DFT results

crystal; symmetry; theory; ΔHf [eV per atom]
cubic PdLiIn2 intermetallic; Fm-3m; LDA; -0.52
chalcopyrite-type BeSiP2; -; r2SCAN; -0.45
GaAlAsSb; R3m; LAK; -0.34
LaPd3Si; P4mm; PBEsol; -0.89